DFT results

Calculations on HfS$_2$SnTe$_2$ (P$\bar{3}$m1, trigonal) with rVV10 yield a lattice parameter a of 3.871 Å and a unit cell dimension c of 12.52 Å.